{"formula": "alpha-quartz SiO2", "sg": "P3221", "case": "Ge on Si's site next to Mg on Si's site, charge -1, spin 1/2, about C1 symmetry, nucleus: O with 1 Ge at 1.74 Å and 1 Mg at 1.97 Å, with the most spin", "xc": "DFT-HSE06", "remark": "HSE06, which gave the structure, may spread the hole too far", "principal ¹⁷O hyperfine value (smallest in size) [MHz]": 41.7, "principal ¹⁷O hyperfine value (middle in size) [MHz]": 43.3, "principal ¹⁷O hyperfine value (largest in size) [MHz]": -215, "core-polarization part of the isotropic ¹⁷O hyperfine coupling [MHz]": 73.2}
{"formula": "theta-Al2O3", "case": "vacancy–nitrogen defect pair (Vac_Al–N_O), charge +3, spin 1/2, on the Al site with 4 O at a mean 1.77 Å and the O site with 3 Al at a mean 1.83 Å, about Cs symmetry, nucleus: O with 1 N at 1.34 Å and 3 Al at 2.15 to 2.17 Å, 1.34 Å from the atom with the most spin", "xc": "DFT-HSE06", "principal ¹⁷O hyperfine value (smallest in size) [MHz]": -1.62, "principal ¹⁷O hyperfine value (middle in size) [MHz]": -5.96, "principal ¹⁷O hyperfine value (largest in size) [MHz]": -82.2, "core-polarization part of the isotropic ¹⁷O hyperfine coupling [MHz]": 18.3}
{"formula": "monoclinic ZrO2", "sg": "P2_1/c, no. 14", "case": "substitutional calcium on the zirconium site, charge -1, spin 1/2, about C1 symmetry, nucleus: O with 3 Zr at 2.04 to 2.18 Å, 2.75 Å from the atom with the most spin", "xc": "DFT-HSE06", "remark": "this charge is never the stable one", "principal ¹⁷O hyperfine value (smallest in size) [MHz]": 0.08, "principal ¹⁷O hyperfine value (middle in size) [MHz]": -0.37, "principal ¹⁷O hyperfine value (largest in size) [MHz]": -27.4, "core-polarization part of the isotropic ¹⁷O hyperfine coupling [MHz]": 7.63}
{"formula": "rutile TiO2", "sg": "P42/mnm", "case": "Mn on Ti's site, charge +1, spin 2, about C1 symmetry, nucleus: O with 1 Mn at 1.89 Å and 2 Ti at 1.92 to 2.05 Å, 1.89 Å from the atom with the most spin, mean of 4 alike", "xc": "DFT-HSE06", "remark": "a lower, rearranged state exists", "principal ¹⁷O hyperfine value (smallest in size) [MHz]": -1.24, "principal ¹⁷O hyperfine value (middle in size) [MHz]": 5.12, "principal ¹⁷O hyperfine value (largest in size) [MHz]": -7.04, "core-polarization part of the isotropic ¹⁷O hyperfine coupling [MHz]": 1.37}
{"formula": "HfZrO4", "sg": "Pc", "case": "Mn on Hf's site, polar orthorhombic phase, Hf and Zr in alternate (001) planes, charge -1, spin 2, about C1 symmetry, nucleus: O with 1 Mn at 1.93 Å, 1 Hf at 2.14 Å and 1 Zr at 2.19 Å, 1.93 Å from the atom with the most spin", "xc": "DFT-HSE06", "principal ¹⁷O hyperfine value (smallest in size) [MHz]": -0.58, "principal ¹⁷O hyperfine value (middle in size) [MHz]": -2.29, "principal ¹⁷O hyperfine value (largest in size) [MHz]": 5.65, "core-polarization part of the isotropic ¹⁷O hyperfine coupling [MHz]": -0.46}
{"formula": "monoclinic HfO2", "sg": "P21/c", "case": "Sn on Hf's site next to Sn on Hf's site, charge -1, spin 1/2, about C1 symmetry, nucleus: O with 2 Hf at 2.01 to 2.10 Å and 1 Sn at 2.06 Å, 2.06 Å from the atom with the most spin", "xc": "DFT-HSE06", "remark": "this charge is never the stable one", "principal ¹⁷O hyperfine value (smallest in size) [MHz]": -50.1, "principal ¹⁷O hyperfine value (middle in size) [MHz]": -50.3, "principal ¹⁷O hyperfine value (largest in size) [MHz]": -78.2, "core-polarization part of the isotropic ¹⁷O hyperfine coupling [MHz]": 6.83}
{"formula": "α-quartz GeO2", "case": "substitutional titanium on the germanium site, charge +1, spin 1/2, about C1 symmetry, nucleus: O with 1 Ge at 1.85 Å and 1 Ti at 1.99 Å, with the most spin", "xc": "DFT-HSE06", "remark": "a lower, rearranged state exists", "principal ¹⁷O hyperfine value (smallest in size) [MHz]": 80.1, "principal ¹⁷O hyperfine value (middle in size) [MHz]": 81.7, "principal ¹⁷O hyperfine value (largest in size) [MHz]": -308, "core-polarization part of the isotropic ¹⁷O hyperfine coupling [MHz]": 111}
{"formula": "rutile SnO2", "case": "indium–indium defect pair (In_Sn–In_Sn), charge +1, spin 3/2, about C1 symmetry, nucleus: O with 2 Sn at 2.16 to 2.17 Å and 1 In at 2.29 Å, 2.93 Å from the atom with the most spin", "xc": "DFT-HSE06", "remark": "a lower, rearranged state exists; a state with opposed spins is lower; the ground state is unsure", "principal ¹⁷O hyperfine value (smallest in size) [MHz]": 26.8, "principal ¹⁷O hyperfine value (middle in size) [MHz]": 27.0, "principal ¹⁷O hyperfine value (largest in size) [MHz]": -105, "core-polarization part of the isotropic ¹⁷O hyperfine coupling [MHz]": 37.8}
{"formula": "bixbyite In2O3", "sg": "Ia-3", "case": "Zn on In's site next to interstitial F, charge -1, spin 1/2, on the In site with 6 O at a mean 2.18 Å, about C1 symmetry, nucleus: O with 1 Zn at 2.01 Å and 2 In at 2.20 to 2.27 Å, with the most spin", "xc": "DFT-HSE06", "principal ¹⁷O hyperfine value (smallest in size) [MHz]": 77.1, "principal ¹⁷O hyperfine value (middle in size) [MHz]": 78.3, "principal ¹⁷O hyperfine value (largest in size) [MHz]": -313, "core-polarization part of the isotropic ¹⁷O hyperfine coupling [MHz]": 113}